Calculated properties

At the HSE06 level, a (10-10) slab of AlSiO₃ (slab thickness of about 8 Å, surface indexed in the ordered cell) shows an ionization potential of 6.8 eV.

At the r2SCAN level, the (110) surface of Ga2SiSe [I-42d] (8.0 Å film) shows an ionization potential of 5.2 eV.

At the LDA level, a (10-10) slab of PbSe (lead monoselenide) [P6₃/mmc] (film 10.9 angstroms in thickness) shows an ionization potential of 4.8 eV.

According to r²SCAN+D3(BJ), the (11-20) surface of In2Ga2AsSb3 [P3m1] (11.0 Å film) has an ionization potential of 4.9 eV.